DFT results

- Br3Cl4Rb8 (space group C2/m, No. 12): r2SCAN+rVV10 shifted to the HSE06 gap refractive index at 589 nm for light polarized at 18° to a 1.30, refractive index along the b axis at 589 nm 1.34, refractive index at 27° from [001] at a wavelength of 589 nm 1.56
- β-FeSe (space group P4/nmm, No. 129): r2SCAN+rVV10 shifted to the HSE06 gap refractive index for 589 nm light polarised normal to the c axis 3.79, index of refraction along c at a wavelength of 589 nm 2.61
- Cl2SiY2 (space group P-3m1, No. 164): r2SCAN+rVV10 shifted to the HSE06 gap RI at 589 nm 1.89
- RbFe2AuBr8 (space group P-1): r2SCAN+U+rVV10 shifted to the HSE06 gap refractive index at 36° from [001] at a wavelength of 589 nm 2.18, n (λ = 589 nm, E at 27° to b) 2.19, refractive index at 589 nm for light polarized at 14° to a 2.35
- Ga2NiS4 (space group C2, No. 5): r2SCAN shifted to the HSE06 gap n (λ = 589 nm, E at 28° to b) 2.56, refractive index at 40° from [001] at a wavelength of 589 nm 2.58, refractive index at 589 nm for light polarized at 55° to a 2.73
- AtCrO6Sr (space group P312, No. 149): r2SCAN shifted to the HSE06 gap RI at 589 nm 1.29
- C24H20FeN10O2 (space group P-1, No. 2): r2SCAN+rVV10 shifted to the HSE06 gap RI at 589 nm 1.82
- Cl6HIrK (space group P1, No. 1): r2SCAN+rVV10 shifted to the HSE06 gap RI at 589 nm 1.41
- Ca3NbN3 (space group Cmcm): r2SCAN shifted to the HSE06 gap RI at 589 nm 2.22
- UH2Br (space group R-3m): r2SCAN+rVV10 shifted to the HSE06 gap RI at 589 nm 2.10
- zircon-type CrO4Pr: r2SCAN+U shifted to the HSE06 gap refractive index for 589 nm light polarised normal to the c axis 2.05, index of refraction along c at a wavelength of 589 nm 2.17
- Na2As2Se5 (space group C2/m): r2SCAN+rVV10 shifted to the HSE06 gap RI at 589 nm 3.00